Formula  System  Method  Remark  Result
gaseous Si(NMe2)(OMe)  name: (dimethylamido)(methoxo)silicon  binary-encounter-Bethe (BEB) theory on G0W0 levels//ωB97X-D3(BJ)  not checked against measurements  electron energy E_max at peak ionization cross section 73 eV
AlN  sulfur incorporated on the nitrogen sublattice paired with zirconium incorporated on the aluminum sublattice (S_N–Zr_Al), charge 0, spin 1, about C3v symmetry, nucleus: Al with 4 N at 1.83 to 1.91 Å, 3.2 Å from the atom with the most spin, mean of 6 alike  PBEsol on HSE06 geometries  -  atomic spin population (Voronoi partitioning) 0.025 electrons
loss of one H atom from adsorbed H2O to the Ru(0001) surface, leaving OH* and H*, at a CH3 precoverage of 6.9 per nm²  cell cross-section 1.02 nm^2  rev-vdW-DF2  this method missed its lab check on clean surfaces' barriers; any barrier to entering the layer is left out  transition-state energy referenced to the vapor-phase reactant 0.19 eV
Si  selenium-vacancy complex (Se_Si–V_Si), lowest-energy structure taken separately for each charge  HSE  -  variation in defect formation energy with Fermi level at the top of the valence band, charge state -1, isotropic volume change of -1.5% -154 meV; variation in defect formation energy with Fermi level at the top of the valence band, charge state -1, isotropic volume change of +1.5% 124 meV; E_f(ε) − E_f(0) for charge state q = -1 with E_F at the VBM, biaxial strain ε = -2% in the (001) plane, most favorable orientation -524 meV; E_form(ε = -1%) − E_form(ε = 0), uniaxial σ ∥ [110], q = -1, E_F = E_V, lowest-energy orientation -231 meV; E_form(ε = +1%) − E_form(ε = 0), uniaxial σ ∥ [110], q = -1, E_F = E_V, lowest-energy orientation -31 meV